First-principles data

1. TaNbRu2Co2Al2 (P-4m2), 1 + 1 superlattice: DFT (r2SCAN) formation energy -0.57 eV/atom
2. orthorhombic ScNiAl2 (Cmcm): DFT (r2SCAN) formation energy -0.70 eV/atom
3. tetragonal ordered Cs0.5Na0.5ZnAs0.5P0.5 (P4mm), (1,1) superlattice: hybrid DFT (HSE06) formation energy -0.47 eV/atom
4. hexagonal YSi2 (P6/mmm): hybrid DFT (HSE06) formation energy -0.54 eV/atom
5. orthorhombic TiCoB3 (Cmcm): hybrid DFT (HSE06) (remark: doubtful: it includes the strain energy of another functional's geometry) formation energy -0.71 eV/atom
6. tetragonal Ba2Cd (I4/mmm): DFT (r2SCAN) formation energy -0.27 eV/atom
7. tetragonal ZrGeO4 (I4_1/amd): MACE-MPA-0 (machine-learned potential) formation energy -2.67 eV/atom
8. tetragonal VCoGe2 (P4/nmm): RPA@r²SCAN formation energy -0.14 eV/atom